polar orthorhombic HfO2 (space group 29) with cation-site Ba at 3.12% and compensating O vacancies on 1.56% of the O sublattice, (111)-oriented film at +1% biaxial strain, single Hf31BaO63 special quasirandom structure, lowest unconstrained polarization-switching path found for 32 formula units | HSE06 on r²SCAN+rVV10 geometries (remark: not checked against measurements) | ferroelectric switching barrier: 63.3 meV per formula unit
polar orthorhombic HfO2 (space group 29) with cation-site Pb at 9.38% and compensating O vacancies on 4.69% of the O sublattice, zero external stress, single Hf29Pb3O61 SQS cell, concerted ferroelectric switching by O migration across the cation layers via Pbcm | GGA-PBEsol (remark: not checked against measurements) | ferroelectric switching barrier: 127.2 meV per formula unit | energy difference between the reversed and initial states at fixed dopant positions: 0.9 meV per formula unit | ½ΔP on switching, c-axis component: 62.9 μC/cm2
polar orthorhombic (Pca21) Hf0.5Zr0.5O2 with Mg on 3.12% of the cation sites and compensating vacancies on 1.56% of the O sites, (111) film at -3% biaxial strain, one quasi-random Zr16Hf15MgO63 cell, uniform polarization reversal with the polar and spacer layers swapping roles | HSE06 on r²SCAN+rVV10 geometries (remark: not checked against measurements) | ferroelectric switching barrier: 28.4 meV per formula unit
polar orthorhombic (Pca21) ZrO2 with Ni on 3.12% of the cation sites and compensating vacancies on 1.56% of the O sites, stress-free, one quasi-random Zr31NiO63 cell, uniform polarization reversal through the tetragonal structure | LDA (remark: not checked against measurements; probably an upper bound) | ferroelectric switching barrier: 35.2 meV per formula unit
lutetium-doped wurtzite GaN (50% of cation sites), fully relaxed, one Ga24Lu24N48 SQS, lowest unconstrained polarization switching pathway found for 48 f.u. | GGA-PBEsol (remark: not checked against measurements) | ferroelectric switching barrier: 54.2 meV per formula unit
polar orthorhombic ZrO2 (space group 29) with cation-site Sc at 6.25% and compensating O vacancies on 1.56% of the O sublattice, film orientation (001), biaxial strain +1%, one Zr30Sc2O63 SQS, switching path: uniform, via Pbcm, oxygen through the cation planes | LDA (remark: not checked against measurements) | ferroelectric switching barrier: 132.7 meV per formula unit | energy difference between the reversed and initial states at fixed dopant positions: 1.5 meV per formula unit | ½ΔP on switching, c-axis component: 66.6 μC/cm2
polar orthorhombic (Pca21) HfO2 with Al on 6.25% of the cation sites and compensating vacancies on 1.56% of the O sites, (111) film at +1% biaxial strain, one quasi-random Hf30Al2O63 cell, lowest unconstrained path found for polarization reversal in 32 formula units | r²SCAN+rVV10 (remark: not checked against measurements) | ferroelectric switching barrier: 45.2 meV per formula unit
polar orthorhombic (Pca21) ZrO2 with La on 6.25% of the cation sites, compensating vacancies on 1.56% of the O sites and uncompensated vacancies on 1.56% of the O sites, stress-free, one quasi-random Zr30La2O62 cell, uniform polarization reversal with oxygen crossing the cation planes, through Pbcm | r²SCAN (remark: not checked against measurements; an electronic state is unsure; a structure wasn't relaxed in its final electronic state; sensitive to the k-mesh or electronic state) | ferroelectric switching barrier: 116.5 meV per formula unit | energy difference between the reversed and initial states at fixed dopant positions: -0.1 meV per formula unit
wurtzite GaN co-doped with Ca (8.33% of cation sites) and Hf (8.33% of cation sites), σ = 0, Ga40Ca4Hf4N48 SQS (one configuration), homogeneous P reversal, wurtzite → h-BN-like → inverted wurtzite | r²SCAN+rVV10 (remark: not checked against measurements) | ferroelectric switching barrier: 341.0 meV per formula unit | energy difference between the reversed and initial states at fixed dopant positions: 13.5 meV per formula unit | ½ΔP on switching, c-axis component: 123.5 μC/cm2
indium-doped wurtzite AlN (8.33% of cation sites), σ = 0, Al44In4N48 SQS (one configuration), homogeneous P reversal, wurtzite → h-BN-like → inverted wurtzite | r²SCAN+rVV10 (remark: not checked against measurements) | ferroelectric switching barrier: 266.4 meV per formula unit | energy difference between the reversed and initial states at fixed dopant positions: 0.1 meV per formula unit | ½ΔP on switching, c-axis component: 132.5 μC/cm2
wurtzite AlN with Mg on 12.5% of the cation sites and Si on 12.5% of the cation sites, stress-free, one quasi-random Al36Mg6Si6N48 cell, uniform polarization reversal through the layered hexagonal structure | r²SCAN+rVV10 (remark: not checked against measurements) | ferroelectric switching barrier: 225.7 meV per formula unit | energy difference between the reversed and initial states at fixed dopant positions: -1.1 meV per formula unit | ½ΔP on switching, c-axis component: 134.7 μC/cm2
polar orthorhombic ZrO2 (space group 29) with cation-site Ca at 3.12% and compensating O vacancies on 1.56% of the O sublattice, (001) film, +3% biaxial strain, Zr31CaO63 SQS cell, homogeneous polarization switching with polar and spacer layers interchanged | HSE06 on r²SCAN+rVV10 geometries (remark: not checked against measurements; the path passes a structure below both polar states; may be too low, as this method's own top may lie elsewhere) | ferroelectric switching barrier: 0.2 meV per formula unit
polar orthorhombic Hf0.5Zr0.5O2 with Si substituting for 6.25% of the cations, (001) film, -3% biaxial strain, Hf15Zr15Si2O64 SQS cell, homogeneous polarization switching with polar and spacer layers interchanged | GGA-PBEsol (remark: not checked against measurements) | ferroelectric switching barrier: 60.9 meV per formula unit | energy difference between the reversed and initial states at fixed dopant positions: 2.3 meV per formula unit | ½ΔP on switching, c-axis component: 56.7 μC/cm2
wurtzite AlN with Hf on 8.33% of the cation sites and C on 8.33% of the anion sites, stress-free, one quasi-random Al44Hf4C4N44 cell, lowest unconstrained path found for polarization reversal in 48 formula units | LDA (remark: not checked against measurements) | ferroelectric switching barrier: 86.5 meV per formula unit
wurtzite AlN with Yb on 4.17% of the cation sites, stress-free, one quasi-random Al46Yb2N48 cell, uniform polarization reversal through the layered hexagonal structure | HSE06 on r²SCAN+rVV10 geometries (remark: not checked against measurements) | ferroelectric switching barrier: 217.5 meV per formula unit
polar orthorhombic ZrO2 (space group 29) with cation-site Mg at 3.12% and compensating O vacancies on 1.56% of the O sublattice, σ = 0, Zr31MgO63 SQS (one configuration), homogeneous P reversal through P4_2/nmc | r²SCAN (remark: not checked against measurements) | ferroelectric switching barrier: 30.9 meV per formula unit | energy difference between the reversed and initial states at fixed dopant positions: 8.0 meV per formula unit | ½ΔP on switching, c-axis component: 47.4 μC/cm2